[Pt(NH$_{3}$)$_{2}$(H$_{2}$O)$_{2}$]²⁺ in aqueous solution, singlet, square-planar structure by B3LYP-D4/C-PCM with no outer waters → platinum–ammonia bond length 2.026 Å, length of the Pt–O(aqua) bond 2.090 Å
[Pt(NH$_{3}$)$_{4}$]²⁺ in aqueous solution, singlet, square-planar structure by B3LYP-D4/C-PCM with no outer waters → platinum–ammonia bond length 2.071 Å